Relaxed structures from a DFT study of Al on Y's site next to Ge on Y's site in Y2O3 (Ia-3)

They can include metastable forms, forms that only their symmetry keeps from distorting, and reference structures, such as a clean host or a free molecule. Many lattices were held, and may come from another functional. Learned potentials proposed many of the starting structures, and made any amorphous part.

A supercell with the defect (1 Al, 1 Ge, 48 O and 30 Y atoms, charge -1), relaxed in r2SCAN:
80
Lattice="0 10.6089 0 0 0 -10.6089 -10.6089 0 0" pbc="T T T"
Y -10.6 5.268 -10.603
Y -5.299 5.313 -10.608
Ge -10.431 10.324 -10.433
O -6.828 1.367 -9.563
O -3.837 3.932 -9.583
O -1.36 9.295 -9.607
O -9.091 6.656 -9.535
O -6.36 9.091 -9.276
O -4.002 0.976 -9.154
O -9.535 3.768 -9.249
O -4.234 6.812 -9.23
O -6.676 4.247 -9.133
O -1.374 6.363 -9.103
O -9.214 9.489 -9.056
O -1.342 1.779 -9.02
Y -5.293 2.64 -8.322
Y -10.596 7.925 -8.257
Y -7.612 0.009 -7.964
Y -2.284 0.072 -7.974
Y -8.267 5.292 -7.957
Y -2.98 5.276 -7.962
Y -0.015 2.677 -7.594
Y -5.29 7.958 -7.625
O -9.231 1.023 -6.847
O -6.673 6.371 -6.768
O -3.921 9.567 -6.818
O -6.34 1.49 -6.69
O -4.244 3.793 -6.679
O -1.362 4.311 -6.73
O -1.021 9.133 -6.683
O -9.523 6.853 -6.613
O -9.088 3.976 -6.351
O -3.793 6.674 -6.352
O -6.812 9.235 -6.363
O -1.497 1.359 -6.25
Y -10.575 0.055 -5.251
Y -7.992 2.316 -5.326
Y -5.289 5.292 -5.305
Y -2.618 8.309 -5.311
Y -5.304 10.6 -5.331
Y -2.626 3.006 -5.248
Y -10.584 5.332 -5.242
Y -7.921 7.675 -5.235
O -3.885 1.389 -4.274
O -6.815 3.916 -4.261
O -9.737 1.731 -4.186
O -1.462 6.725 -4.227
O -4.265 9.099 -3.955
O -1.04 3.871 -3.878
O -6.33 6.783 -3.929
O -8.873 9.484 -3.862
O -6.776 0.923 -3.818
O -3.948 4.252 -3.778
O -1.351 9.568 -3.81
O -9.212 6.464 -3.75
Y -5.367 2.631 -2.999
Y -10.588 8.057 -2.885
Al -7.934 0.044 -2.717
Y -3.011 0.033 -2.665
Y -7.617 5.304 -2.641
Y -2.288 5.31 -2.626
Y -10.536 2.549 -2.348
Y -5.317 7.972 -2.328
O -1.509 1.219 -1.696
O -8.563 1.355 -1.651
O -6.843 9.616 -1.651
O -9.223 4.255 -1.489
O -3.931 6.389 -1.488
O -4.361 1.475 -1.405
O -6.333 3.852 -1.382
O -1.056 6.799 -1.366
O -6.804 6.708 -1.059
O -1.484 3.968 -1.011
O -9.812 9.012 -1.041
O -3.857 9.241 -1.048
Y -2.63 2.306 -0.05
Y -7.95 2.91 -0.094
Y -5.36 0.023 -0.039
Y -2.63 7.645 -0.01
Y -7.983 8.281 -0.008

A supercell with the defect (1 Al, 1 Ge, 48 O and 30 Y atoms, charge -1), relaxed in HSE06:
80
Lattice="0 10.6089 0 0 0 -10.6089 -10.6089 0 0" pbc="T T T"
Y -10.597 5.268 -10.606
Y -5.297 5.312 -10.607
Ge -10.433 10.293 -10.437
O -6.827 1.368 -9.559
O -3.841 3.934 -9.578
O -1.362 9.277 -9.591
O -9.089 6.653 -9.53
O -9.535 3.77 -9.251
O -6.36 9.096 -9.27
O -4 0.985 -9.156
O -4.235 6.81 -9.229
O -6.674 4.247 -9.135
O -1.373 6.358 -9.105
O -9.215 9.484 -9.056
O -1.344 1.78 -9.019
Y -5.294 2.641 -8.323
Y -10.598 7.921 -8.255
Y -7.611 0.011 -7.961
Y -2.283 0.075 -7.974
Y -8.268 5.288 -7.959
Y -2.983 5.277 -7.96
Y -0.018 2.678 -7.597
Y -5.287 7.959 -7.62
O -9.231 1.025 -6.844
O -6.671 6.37 -6.765
O -3.922 9.568 -6.813
O -6.345 1.486 -6.688
O -4.244 3.797 -6.679
O -1.365 4.305 -6.729
O -1.024 9.133 -6.68
O -9.523 6.85 -6.617
O -9.089 3.974 -6.356
O -3.795 6.676 -6.353
O -6.808 9.233 -6.362
O -1.498 1.361 -6.256
Y -10.583 0.064 -5.251
Y -7.997 2.316 -5.324
Y -5.287 5.292 -5.303
Y -2.616 8.314 -5.308
Y -5.307 10.599 -5.328
Y -2.627 3.009 -5.25
Y -10.586 5.334 -5.247
Y -7.916 7.665 -5.24
O -3.891 1.389 -4.273
O -6.811 3.916 -4.259
O -9.744 1.737 -4.191
O -1.455 6.728 -4.232
O -4.262 9.101 -3.952
O -1.044 3.884 -3.884
O -6.332 6.783 -3.928
O -8.876 9.486 -3.86
O -6.776 0.93 -3.815
O -3.944 4.253 -3.782
O -9.209 6.462 -3.756
O -1.351 9.567 -3.808
Y -5.362 2.634 -3
Y -10.586 8.053 -2.89
Al -7.935 0.048 -2.712
Y -3.016 0.039 -2.664
Y -7.612 5.306 -2.641
Y -2.281 5.313 -2.628
Y -10.539 2.555 -2.356
Y -5.315 7.972 -2.325
O -1.529 1.249 -1.715
O -8.571 1.356 -1.645
O -6.844 9.611 -1.644
O -9.219 4.254 -1.488
O -3.929 6.388 -1.487
O -4.363 1.473 -1.403
O -6.335 3.856 -1.383
O -1.06 6.798 -1.37
O -6.797 6.707 -1.058
O -1.48 3.976 -1.012
O -9.808 8.983 -1.033
O -3.859 9.24 -1.046
Y -7.946 2.914 -0.097
Y -5.355 0.026 -0.033
Y -2.625 2.312 -0.049
Y -2.632 7.635 -0.011
Y -7.977 8.276 0

A supercell with the defect (1 Al, 1 Ge, 48 O and 30 Y atoms, charge -1), relaxed in PBEsol:
80
Lattice="0 10.6089 0 0 0 -10.6089 -10.6089 0 0" pbc="T T T"
Y -10.598 5.273 -10.605
Y -5.298 5.313 -10.607
Y -7.979 8.283 -10.607
Ge -10.449 10.316 -10.463
O -6.819 1.374 -9.555
O -3.838 3.933 -9.577
O -1.388 9.268 -9.584
O -9.097 6.658 -9.53
O -6.355 9.105 -9.269
O -3.994 0.992 -9.154
O -9.534 3.778 -9.247
O -4.237 6.804 -9.227
O -6.677 4.249 -9.139
O -1.376 6.358 -9.112
O -9.208 9.488 -9.054
O -1.31 1.741 -9.04
Y -5.295 2.644 -8.324
Y -10.6 7.929 -8.264
Y -7.604 0.011 -7.96
Y -2.28 0.065 -7.973
Y -8.276 5.293 -7.958
Y -2.989 5.283 -7.961
Y -0.017 2.675 -7.594
Y -5.288 7.963 -7.616
O -9.226 1.03 -6.837
O -6.676 6.375 -6.763
O -3.921 9.57 -6.804
O -6.341 1.486 -6.685
O -4.245 3.806 -6.68
O -1.369 4.302 -6.735
O -1.024 9.138 -6.68
O -9.524 6.843 -6.622
O -9.098 3.972 -6.354
O -3.802 6.681 -6.353
O -6.8 9.234 -6.363
O -1.486 1.368 -6.261
Y -10.578 0.061 -5.253
Y -7.992 2.316 -5.324
Y -2.628 3.013 -5.255
Y -10.588 5.333 -5.252
Y -5.289 5.297 -5.303
Y -2.618 8.318 -5.306
Y -5.306 10.601 -5.323
Y -7.92 7.664 -5.244
O -3.883 1.391 -4.271
O -6.805 3.919 -4.258
O -9.721 1.717 -4.168
O -1.458 6.723 -4.229
O -1.043 3.872 -3.887
O -6.335 6.785 -3.927
O -4.26 9.108 -3.948
O -8.883 9.471 -3.874
O -6.776 0.941 -3.81
O -3.942 4.253 -3.788
O -9.211 6.456 -3.766
O -1.352 9.567 -3.813
Y -5.357 2.636 -3.003
Y -10.586 8.045 -2.902
Al -7.956 0.049 -2.709
Y -3.013 0.037 -2.66
Y -7.61 5.308 -2.642
Y -2.281 5.311 -2.629
Y -10.54 2.56 -2.346
Y -5.317 7.976 -2.321
O -1.502 1.219 -1.681
O -8.599 1.358 -1.616
O -6.838 9.617 -1.637
O -9.218 4.257 -1.484
O -3.93 6.389 -1.486
O -4.347 1.475 -1.404
O -6.335 3.855 -1.385
O -1.061 6.795 -1.371
O -6.794 6.708 -1.058
O -9.79 8.983 -1.061
O -1.475 3.966 -1.018
O -3.861 9.241 -1.049
Y -7.944 2.926 -0.09
Y -5.353 0.029 -0.034
Y -2.623 2.304 -0.043
Y -2.636 7.632 -0.01

A supercell with the defect (1 Al, 1 Ge, 48 O and 30 Y atoms, charge -1), relaxed in RPBE:
80
Lattice="0 10.6089 0 0 0 -10.6089 -10.6089 0 0" pbc="T T T"
Y -10.602 5.268 -10.604
Y -5.3 5.315 -10.606
Ge -10.445 10.384 -10.477
O -6.834 1.368 -9.563
O -3.828 3.935 -9.585
O -1.402 9.292 -9.602
O -9.089 6.655 -9.547
O -9.54 3.758 -9.254
O -6.347 9.089 -9.28
O -4.239 6.818 -9.233
O -4.002 0.979 -9.142
O -6.675 4.255 -9.124
O -1.371 6.355 -9.101
O -1.305 1.752 -9.043
O -9.205 9.499 -9.045
Y -5.294 2.644 -8.318
Y -10.599 7.94 -8.269
Y -7.608 0.008 -7.961
Y -2.284 0.064 -7.976
Y -8.27 5.299 -7.959
Y -2.98 5.281 -7.963
Y -0.011 2.672 -7.596
Y -5.29 7.961 -7.625
O -9.229 1.021 -6.849
O -6.672 6.368 -6.778
O -3.924 9.574 -6.819
O -6.331 1.5 -6.678
O -4.247 3.789 -6.676
O -1.359 4.31 -6.745
O -1.017 9.125 -6.679
O -9.532 6.865 -6.615
O -6.813 9.239 -6.356
O -1.496 1.357 -6.251
O -9.081 3.979 -6.347
O -3.789 6.674 -6.348
Y -10.569 0.048 -5.256
Y -7.987 2.318 -5.322
Y -2.625 3.005 -5.254
Y -5.291 5.295 -5.306
Y -2.618 8.309 -5.311
Y -5.302 10.6 -5.322
Y -10.585 5.333 -5.248
Y -7.926 7.678 -5.238
O -3.866 1.384 -4.273
O -6.817 3.922 -4.263
O -9.722 1.714 -4.167
O -1.471 6.717 -4.234
O -4.263 9.094 -3.951
O -1.036 3.858 -3.885
O -6.329 6.794 -3.933
O -8.87 9.47 -3.888
O -6.773 0.934 -3.8
O -3.947 4.258 -3.774
O -1.347 9.572 -3.804
O -9.217 6.454 -3.747
Y -5.358 2.634 -2.998
Y -10.587 8.052 -2.892
Al -7.96 0.041 -2.71
Y -3 0.028 -2.657
Y -7.618 5.306 -2.64
Y -2.288 5.31 -2.629
Y -10.539 2.546 -2.343
Y -5.319 7.973 -2.326
O -1.473 1.174 -1.653
O -6.836 9.617 -1.65
O -8.602 1.337 -1.606
O -9.228 4.255 -1.498
O -3.933 6.383 -1.497
O -4.346 1.485 -1.4
O -6.33 3.84 -1.377
O -1.048 6.805 -1.365
O -6.81 6.705 -1.052
O -9.791 9.037 -1.082
O -1.491 3.961 -1.013
O -3.851 9.245 -1.044
Y -7.953 2.912 -0.087
Y -5.357 0.026 -0.038
Y -2.626 2.302 -0.043
Y -2.632 7.647 -0.008
Y -7.988 8.294 -0.008
